Calculated properties

Q: What does ωB97M-V//r²SCAN+rVV10 give for the reaction HfH* + 3 F* → Hf vacancy + HfHF3(g) at a top Hf atom (originally bonded to 6 F) on amorphous HfF4 (in-plane supercell area: 1.39 nm2) (remark: not checked against measurements; one site of one small amorphous model)?
A: The desorption energy of the etch product is 2.87 eV.

Task: estimate the HSE06-D3(BJ)//r²SCAN+rVV10 result for the reaction Al(Me2amd)* + 2 F* → Al vacancy + AlF2(Me2amd)(g) (Me2amd = N,N'-dimethylacetamidinate) at a top Al atom (originally bonded to 5 F) on 5-fold site of α-AlF3(01-12) (in-plane supercell area: 1.92 nm2) (remark: not checked against measurements).
Answer: desorption energy of the etch product 5.71 eV

Task: estimate the ωB97M-V//r²SCAN+rVV10 result for the reaction AlCl2* + F* → Al vacancy + AlFCl2(g) at a top Al atom (originally bonded to 2 O and 2 F) on a-Al2O3 with 7.2 F/nm² (in-plane supercell area: 1.11 nm2) (remark: not checked against measurements; a state may be metastable; one patch of a glass that a learned potential made; the surface is metastable, as it has a lower form).
Answer: desorption energy of the etch product 3.02 eV

Q: What does HSE06-D3(BJ)//r²SCAN+rVV10 give for the reaction Hf(NH3)* + 4 F* → Hf vacancy + HfF4(NH3)(g) at a top Hf atom (originally bonded to 5 F and 1 O) on a-HfO2 with 6.7 F/nm² (in-plane supercell area: 1.19 nm2) (remark: not checked against measurements; a state may be metastable; one patch of a glass that a learned potential made; the surface is metastable, as it has a lower form)?
A: The desorption energy of the etch product is 4.35 eV.